Crystal & Symmetry & Case & Theory & Remark & Result \\
\hline
ZrO$_2$ in non-crystalline form & - & reaction Zr-O + CH3OH → Zr-OCH3 + H-O of one molecule with one Zr-O bond, initial structure without the molecule, one site selected for a low TS, d(Zr–O) = 2.01 Å, ∠Zr–O–Zr = 150°, neighbors: 7 O (attacked Zr), 2 Zr (leaving O) & r²SCAN+rVV10 & a learned potential made the glass & attacked-Zr Bader charge 2.67 e; atoms-in-molecules (AIM) net charge of the leaving oxygen -1.24 e \\
hydrogenated amorphous carbon (a-C:H) with 36% H (modelled as C96H54) & - & reaction C=C + HCl → C(Cl)-CH of one molecule with one C=C bond, at one 1.36 Å bond picked as typical, with the attacked C bonded to 3 C, and the double bond's other C to 3 C at angles of 117° and 117° to the bond, before the molecule comes & r²SCAN+rVV10 & the glass is a bond-switching model & attacked-C Bader charge -0.13 e; AIM charge on the double bond's other C 0.08 e \\
slab model of the orthorhombic Pca21 ZrO$_2$ (001) surface (free-standing, 6 cation layers) & - & polar along c, 1×2 in-plane supercell, 2 ion pairs adsorbed (OH⁻ on the positive side, H⁺ on the negative side), 2 substitutional lutetium on zirconium sites and 1 oxygen vacancy per 53 Å² supercell, dopants in the cation plane nearest the positive polar surface & PBEsol on r²SCAN+rVV10 geometries & not checked against measurements & solution energy of Lu taking up bixbyite Lu$_2$O$_3$ and giving off monoclinic ZrO$_2$ -0.038 eV per Lu \\
amorphous Ga-Zn-O with Ga:Zn = 1:2 & - & O atom (bonded to 1 Ga and 2 Zn; to 1 Ga and 3 Zn without the defect; 1.42 Å from the defect) at interstitial H (charge -1; as a hydroxyl; nearest metals Zn at 2.2 Å, Zn at 2.4 Å, Zn at 2.4 Å, Zn at 2.5 Å and Zn at 2.6 Å) & r2SCAN meta-GGA & such values missed their lab check; a learned potential made the glass; metals trap two of the electrons, and in HSE06 such forms are almost never as stable as charge +1; includes a lasting rearrangement of the glass; the sign means little, as η is near 1 & electric quadrupole coupling constant C_Q of the O-17 nucleus -3.78 MHz; quadrupolar asymmetry parameter η$_Q$ 0.90 \\
elementary step HCHO* → CH$_2$* + O* on Cl-covered Ru(0001) with 5.9 preadsorbed Cl atoms per nm² & - & surface cell area 1.02 nm² & harmonic transition-state theory on rev-vdW-DF2 & this method missed its lab check on clean surfaces' barriers; any barrier to entering the layer is left out & log10 γ (reaction probability per gas-phase collision with the surface, no blocking by the layer, 300 °C) -5.4 \\
ferroelectric orthorhombic HfO$_2$ & - & Ti-F pair (TiHf–FO), charge +2, spin 1/2, on the O site with 3 Hf at a mean 2.10 Å, about C1 symmetry, nucleus: O with 1 Ti at 1.88 Å and 2 Hf at 2.26 to 2.51 Å, 2.23 Å from the atom with the most spin & r²SCAN on HSE06 geometries & the electron may be partly the host's own; in a test radical the isotropic part was over 25% off the all-electron value & Fermi contact hyperfine coupling a$_{iso}$ of ¹⁷O -66.2 MHz; axial component of the ¹⁷O hyperfine tensor, (A∥ − A$_{iso}$)/2 -60.7 MHz \\
Co(tmeda)Cl2 adsorbed on Si-terminated CoSi2(111) precovered with 6.1 I per nm² & - & 1.49 nm² cell, tmeda: tetramethylethylenediamine & r²SCAN+rVV10//rev-vdW-DF2 & the same calculation in rev-vdW-DF2 missed its lab check on clean surfaces; an adsorbed state may be short-lived & adsorption energy, with more negative values meaning stronger binding -0.08 eV \\
antipolar orthorhombic (Pbca) HfO2 with Se on 3.12% of the anion sites & - & stress-free, Hf32O62Se2 cell & r²SCAN+rVV10 & - & V per cation 33.67 Å3 \\
C on Si's site near the interface of nitrided SiO2 on the polar faces of 4H-SiC & - & 1.1 Å into the 4H-SiC from interface 2, the C face, (000-1), of 4H-SiC against nitrided SiO2, at a site bonded to 2 C + 2 N & HISS & one site in one model; includes a wider rearrangement of the stack; its rebonding leaves an atom further out short of a bond; not converged with the cell's size; the same calculation in HSE06 missed its lab check & U_eff = E(q+1) + E(q−1) − 2E(q) at q = +1 0.75 eV \\
sixfold-coordinated site on ScF$_3$(100) & - & reaction Sc(Me2amd)2* + F* + H(Me2amd)(g) → Sc(Me2amd)3* + HF(g) (Me2amd = N,N'-dimethylacetamidinate) at a top Sc atom (originally bonded to 6 F), 1.62 nm² surface cell & HSE06-D3(BJ)//r²SCAN+rVV10 & not checked against measurements; a state may be metastable & ΔE$_{uptake}$ of the ligand 1.41 eV \\
Si–Si bond scission by HF$_2$⁻ in water for the silicon model cluster Si(SiH$_3$)(OH)$_2$–SiH$_3$ & - & 4 additional explicit water molecules, 1 M etchant, associative mechanism & ωB97M-V/SMD//B3LYP-D4 & this method missed its lab check & in vacuo electronic energy contribution to the free energy of activation at 25 °C -87.7 kJ/mol; ΔΔG‡_solv (continuum model, 25 °C) 76.0 kJ/mol; vibrational zero-point term in the activation Gibbs energy at T = 25 °C 5.9 kJ/mol; thermal enthalpy part of the Gibbs energy barrier at 25 °C -1.6 kJ/mol; −TΔS‡ at 25 °C 55.5 kJ/mol \\
Na-In co-doped wurtzite ZnO with 25% Na and 25% In on the cation sites & - & relaxed lattice parameters and positions (zero stress), one Zn$_{24}$Na$_{12}$In$_{12}$O$_{48}$ SQS, no configurational averaging & r²SCAN+rVV10 & not checked against measurements; functionals disagree widely & squared thickness-mode coupling factor k_t² 35.3 % \\
Mg replacing Al at the Σ11(113)[1$\bar{1}$0] symmetric tilt GB of L1_2-Al$_3$Sc & - & one solute per 1.11 nm² of boundary area & GGA-PBEsol & not checked against measurements & segregation energy at the most stable site, relative to a substitutional site in bulk Al$_3$Sc (negative = favorable segregation) -0.14 eV \\
gaseous Ti(NH2)2(NMe2) & - & name: diamido(dimethylamido)titanium & binary-encounter-Bethe (BEB) theory on Hartree-Fock orbitals with an ωB97M-V threshold & not checked against measurements & Maxwell-averaged electron ionisation rate coefficient ⟨σv⟩ at T$_e$ = 2 eV 7.5e-16 m³/s; Maxwell-averaged electron ionisation rate coefficient ⟨σv⟩ at T$_e$ = 3 eV 4.5e-15 m³/s \\
Sc at the Σ5 (210)[001] symmetric tilt boundary in body-centred cubic Mo & - & replacing Mo, 1.13 solute atoms per nm² & LAK + Landauer transport & the same calculation in r2SCAN missed its lab check on pure metals' clean boundaries; may not be converged & impurity-induced excess boundary resistance (resistance × area) 0.022 fΩ m²; AR 1.01 fΩ m²; ⟨R⟩, average electron reflection probability 54.2 %; specific Landauer conductance (per unit area) 0.5348 ×10¹⁵ S/m² \\
layered hexagonal (held flat) AlN with Ca on 16.7% of the cation sites and Si on 16.7% of the cation sites & - & clamped to the wurtzite phase's (0001) plane at +2% biaxial strain, one quasi-random Al32Ca8Si8N48 cell & r²SCAN+rVV10 & - & V per cation 20.57 Å3; ratio of the c to the a lattice parameter 1.391; σ$_{in}$-plane, mean (+ tensile, − compressive) -14.8 GPa \\
antiparallel AbC BaaB stacking of a GaSe-prototype AlSe layer on a SnS$_2$ layer & - & sites labeled bottom to top, uppercase for anions and lowercase for cations, strained to the same lattice parameter & rev-vdW-DF2 with spin-orbit coupling & not checked against measurements & VBM energy at 0.34 of the way from Γ to K, with the vacuum level above the slab set to zero -6.000 eV; wavefunction weight on layer 1 from the bottom at the valence band edge E$_v$ 9 %; wavefunction weight on layer 2 from the bottom at the valence band edge E$_v$ 91 %; E$_C$(M) − E$_{vac}$,top -5.450 eV; projected weight of the lowest-energy conduction band state on layer 1 from the bottom 99 %; projected weight of the lowest-energy conduction band state on layer 2 from the bottom 1 % \\
wurtzite AlN & - & Si-Ca pair (SiAl–CaAl), lowest formation energy configuration for each q & r2SCAN meta-GGA & not checked against measurements & lowest eigenvalue of the elastic dipole tensor in charge state 0 (positive for lattice expansion) 8.0 eV; middle principal value of the elastic dipole tensor P$_{ij}$ at q = 0 (positive = expands the crystal) 11.7 eV; elastic dipole tensor, max. principal value (q = 0, > 0 for expansion) 15.0 eV \\
ordered Ga$_{0.25}$Al$_{0.75}$P & P$\bar{4}$3m, cubic & Ru replacing Ga (RuGa), alloy with an ordered atomic arrangement & DD-RSH-CAM & - & max. stable charge state q 1 e \\
aqueous cleavage of the Si-N bond of the silicon-rich nitride cluster model Si(SiH$_3$)$_2$(NH$_2$)-NHSiH$_3$ by HF$_2$⁻ & - & 3 additional explicit water molecules, 1 M etchant, associative mechanism & ωB97M-V/SMD//B3LYP-D4 & this method missed its lab check; probably overstates the barrier, as another protonated group would leave first; ωB97M-V's Si-N barriers are far below those from measured etch rates & activation free energy at 25 °C (largest rise from the reactants or any earlier minimum) 48.6 kJ/mol; log₁₀(k$_{TST}$/s⁻¹) per bond (25 °C, [etchant] = 1 M) 4.3 \\
hydroxylated α-quartz SiO$_2$(0001) (9.7 geminal OH/nm²) & - & Si atom (bonded to 2 H, and to O of the surface) of intact adsorbed SiH2, coverage 0.70 × 10¹⁴ cm⁻² & PBEsol ΔSCF on r²SCAN+rVV10 geometries & its lab check passed, but had no case like this & Si 2p3/2 binding energy (referenced to the vacuum level of the adsorbate-free surface, calibrated to one measured line) 105.75 eV; Si 2p3/2 BE shift from the substrate signal -2.69 eV \\
HF attack on a SiH$_2$(GeH$_3$)-GeH$_3$ cluster representing SiGe with Si–Ge bond rupture in aqueous medium & - & etchant at 1 mol/L, no additional explicit waters, direct adduct-free path & r²SCAN-D4/SMD//B3LYP-D4 & this method missed its lab check & Gibbs energy change ΔG for forming the prereaction complex from the separated reactants at 25 °C 20.2 kJ/mol; Gibbs energy of activation Δ‡G at 25 °C referenced to the separated reactants (Si–F bond making, Si–Ge bond breaking, hydrogen transfer) 174.1 kJ/mol; Gibbs free energy change from the separated reactants to the product complex at 25 °C -66.2 kJ/mol \\
polar orthorhombic (Pca21) ZrO2 with Ga on 6.25% of the cation sites and compensating vacancies on 1.56% of the O sites & - & clamped to the polar phase's (111) plane at +1% biaxial strain, in its own lowest orientation, one quasi-random Zr30Ga2O63 cell & HSE06 on r²SCAN+rVV10 geometries & not checked against measurements & E$_{HOMO}$ − E$_{HOMO}$(polar Pca2_1 film), anion-aligned 0.00 eV; conduction band minimum relative to that of the polar Pca21 film (aligned at the anions) 0.00 eV \\
zinc-blende CdTe & - & Ge replacing Cd (GeCd), total magnetic moment 1 μB for q = +1 and 0 μB for q = 0 & r²SCAN + one-dimensional multiphonon theory with HSE06 coupling & other routes probably dominate; depends on where the coupling is taken; such values missed their lab check badly, and real capture can be far faster & hole capture cross section by direct multiphonon emission at 300 K for the defect in charge state 0 1.4e-18 cm² \\